Simulation summary

Formula, Space group, Method, V/N [Å³/atom]
In2YBa3O4, P-42m, PBEsol, 22